Simulation summary

crystal, system, method, remark, result
clean hexagonal La2O3(0001), "surface O atom (bonded to 4 La; 1.0 Å below the adsorbate-free surface's top heavy atom) beside reacted Si2H6 (split into SiH3 (on O) and SiH3 (on La)), coverage 0.83 per nm²", r2SCAN ΔSCF on r2SCAN+rVV10 geometries, "its lab check passed, but had no case like this; the substrate's O line converged slowly; other products may be lower", "O 1s CLS in the initial-state approximation, relative to the substrate peak -0.25 eV"
α-cristobalite SiO2(101) with 4.9 Q³ silanols/nm², "O atom (in CH3O3Zn; bonded to 2 O) of the adsorbed product of the step O-ZnMe* + O3 → O-Zn(OOOMe)* (earlier: ZnMe2 binds at O-H and loses Me as CH4), coverage 0.61 per nm²", r2SCAN ΔSCF on r2SCAN+rVV10 geometries, not checked against measurements; the product may have lower forms, initial-state part of the O 1s shift (relative to O bonded to 2 O in gaseous O3) -4.82 eV
amorphous Al2O3 with an amorphous ZrO2 overlayer, O atom (bonded to 2 Zr at 1.94 to 1.96 Å with an angle of 164°; 2.5 Å from the defect's centre; 3.3 Å into the amorphous ZrO2 from the interface) at an O vacancy (charge +1; spin moment 1 μB; 5.7 Å into the amorphous ZrO2 from the interface) in a stack, PBEsol ΔSCF on HSE06 geometries, atoms' shifts narrowly missed their lab check; one small model of the interface, initial-state O 1s binding energy shift relative to the same atom in the defect-free structure 0.34 eV; final-state term of ΔE_B(O 1s) relative to the same atom in the defect-free model -0.07 eV